Q: What does r2SCAN give for a (001)-oriented Mn₂NdSi₂ surface (space group I4/mmm) (Si termination above 2 Mn)?
A: The workfunction is 4.96 eV.

Q: What does r2SCAN give for a (01-12)-oriented CuIr₂Sc₄ surface (space group R-3m) (Cu termination above 2 Sc)?
A: The workfunction is 3.36 eV.

Task: estimate the r2SCAN result for the (110) surface of V7Ge (space group Pm-3) (ending in 2 V over 2 V and VGe).
Answer: workfunction 3.89 eV

Q: What does r2SCAN give for a (001)-oriented AuCa₅Zn₂ surface (space group I4/mcm) (2 Ca termination above CaZn₂)?
A: The workfunction is 2.81 eV.

Q: What does r2SCAN give for a (101)-oriented AlNi₂ScY surface (space group Imm2) (Y termination above 2 Ni)?
A: The workfunction is 2.50 eV.

Task: estimate the r2SCAN result for a (10-10)-oriented AgGdGe surface (space group P-62m) (AgGdGe termination above Ag).
Answer: workfunction 3.47 eV

Q: What does r2SCAN give for the (011) surface of SrAg2Al5 (space group Immm) (ending in Sr over Al)?
A: The workfunction is 2.27 eV.

Task: estimate the r2SCAN result for the (100) surface of YAu3Si2 (space group C2/m) (ending in Au over Si).
Answer: workfunction 5.11 eV

Q: What does r2SCAN give for the (001) surface of HfZr3Ga2 (space group Fmm2) (ending in 2 Zr over Hf)?
A: The workfunction is 3.30 eV.

Task: estimate the r2SCAN result for a (01-12)-oriented Ca₂Ir₃Mn surface (space group R-3m) (Ca termination above 2 Ir).
Answer: workfunction 2.66 eV

Task: estimate the r2SCAN result for the (001) surface of Nb2NiP (space group P21/m) (ending in Nb over P).
Answer: workfunction 3.05 eV

Q: What does r2SCAN give for a (001)-oriented Ca₂Ge₄MnPt₃ surface (space group P-4m2) (a half layer of Ca termination above Ge)?
A: The workfunction is 2.33 eV.

Task: estimate the r2SCAN result for a (010)-oriented GeLaPd₂ surface (space group Pnma) (Pd termination above LaGe).
Answer: workfunction 3.67 eV

Task: estimate the r2SCAN result for a (20-1)-oriented GeSc₅Se₅ surface (space group C2/m) (Sc₂Se₃ termination above Sc₃GeSe₂).
Answer: workfunction 3.81 eV

Task: estimate the r2SCAN result for a (001)-oriented AgAuTa surface (space group P4/nmm) (Ag termination above Au).
Answer: workfunction 4.10 eV

Q: What does r2SCAN give for the (001) surface of CoAs2 (space group P21/c) (ending in As over As and Co)?
A: The workfunction is 4.98 eV.

Q: What does r2SCAN give for a (010)-oriented CoPd surface (space group Cmcm) (Pd termination above Co)?
A: The workfunction is 4.54 eV.

Q: What does r2SCAN give for a (111)-oriented iron trialuminide surface (space group P4₂/mnm) (2 Al termination above Fe)?
A: The workfunction is 4.49 eV.

Q: What does r2SCAN give for a (100)-oriented Be₅Fe surface (space group F-43m) (2 Be termination above Fe)?
A: The workfunction is 4.84 eV.

Task: estimate the r2SCAN result for a (001)-oriented Al₂CoMn surface (space group P4/mmm) (MnCo termination above 2 Al).
Answer: workfunction 3.67 eV

Task: estimate the r2SCAN result for a (301)-oriented FeNi₈ surface (space group I4/mmm) (FeNi₈ termination above FeNi₈).
Answer: workfunction 4.94 eV

Task: estimate the r2SCAN result for a (0001)-oriented BCo₆Sn₄ surface (space group P6₃/mmc) (3 Co termination above Sn).
Answer: workfunction 4.36 eV

Task: estimate the r2SCAN+rVV10 result for a (100)-oriented Ba₃Ge₂N₂ surface (space group P2₁/m) (Ge termination above Ba).
Answer: workfunction 2.74 eV

Task: estimate the r2SCAN result for a (10-10)-oriented Al₃CoIrNiZr₃ surface (space group P-6) (ZrNiAl termination above Al and Co).
Answer: workfunction 4.31 eV

Q: What does r2SCAN give for a (100)-oriented Ag₂In₅Mg₄ surface (space group P2/m) (Mg termination above Mg and In)?
A: The workfunction is 3.65 eV.

Q: What does r2SCAN+rVV10 give for a (001)-oriented Ba₂GaGeN surface (space group P2₁/m) (Ba termination above Ge)?
A: The workfunction is 2.21 eV.

Task: estimate the r2SCAN result for a (100)-oriented Sc₈Te₃ surface (space group C2/m) (Te (out of ScTe₂) termination above Te, Sc, ScTe, 2 Sc, Te, Sc, Sc, Sc, Sc, Sc, Sc, Te, 2 Sc, ScTe, Sc, Te, ScTe₂ and Sc).
Answer: workfunction 3.83 eV

Task: estimate the r2SCAN result for the (001) surface of Y4PtGa3 (space group Imm2) (ending in Y over Ga).
Answer: workfunction 2.83 eV

Q: What does r2SCAN+rVV10 give for a (110)-oriented La₂Sb surface (space group I4/mmm) (LaSb termination above La)?
A: The workfunction is 3.35 eV.

Task: estimate the r2SCAN result for a (10-10)-oriented DyLiSn surface (space group P6₃mc) (2 Dy termination above Li₂Sn₂).
Answer: workfunction 2.56 eV

Q: What does r2SCAN give for a (11-1)-oriented FeO₄Ru surface (space group P2₁/c) (O termination above FeRuO₂)?
A: The workfunction is 6.42 eV.

Task: estimate the r2SCAN result for a (110)-oriented B₂Fe₃ surface (space group P4/mbm) (a half layer of B termination above Fe₂B₂).
Answer: workfunction 5.31 eV